Simulation summary

## diamond cubic Si (Fd$\bar{3}$m), $\mathrm{Bi_{Si}}$-$\mathrm{V_{Si}}$ complex, charge -1, spin 1, about C3v symmetry, nucleus: Si with 4 Si at 2.36 to 2.37 Å, 2.36 Å from the atom with the most spin, mean of 6 alike
PBEsol on HSE06 geometries results
remark: the isotropic part lacks core polarization
A$_{iso}$(²⁹Si): -3.98 MHz
²⁹Si anisotropic HFCC A$_{aniso}$ (A∥ = A$_{iso}$ + 2A_aniso): -1.92 MHz

## alpha-quartz SiO$_2$, $\mathrm{C_{Si}}$-$\mathrm{K_{i}}$ complex, charge 0, spin 1/2, about C1 symmetry, nucleus: Si with 4 O at 1.59 to 1.64 Å, 2.74 Å from the atom with the most spin
r2SCAN on HSE06 geometries results
remark: the isotropic part lacks core polarization
A$_{iso}$(²⁹Si): -10.6 MHz
²⁹Si anisotropic HFCC A$_{aniso}$ (A∥ = A$_{iso}$ + 2A_aniso): -1.67 MHz